Computed values

AlN(0001), with NH2 on three in four of the top Al atoms and NH3 on the rest, recoil ejection of Al(NH3) from the surface, kick along the outward normal to the group Al(NH3) as a whole, which has 3 Al-N bonds to the surface and whose Al lies 2.54 Å below the highest atom, 1.00 nm² cell at 0 K
functional: r²SCAN
remark: on a coarse k-mesh that may miss the band edges
computed energy gap of the slab prior to the recoil event: 3.30 eV

pristine Ge(100) in the p(2×2) buckled-dimer reconstruction after an uptake of 15.6 F atoms nm⁻², recoil ejection of GeF3 from the surface, 1.28 nm² cell, 0 K, initial velocity along the outward normal given to the whole GeF$_{3}$ unit, which is anchored by 1 Ge-Ge bond and whose Ge sits 1.12 Å below the top atom
functional: r²SCAN
remark: on a coarse k-mesh that may miss the band edges
computed energy gap of the slab prior to the recoil event: 1.64 eV

pristine GaAs(110) after an uptake of 1.5 Cl atoms nm⁻², recoil ejection of Cl from the surface, primary knock-on atom Cl in the topmost position, 1 Cl–Ga bond to the slab, directed along the normal toward vacuum, 1.35 nm² cell, 0 K
functional: r²SCAN
remark: on a coarse k-mesh that may miss the band edges
computed energy gap of the slab prior to the recoil event: 1.73 eV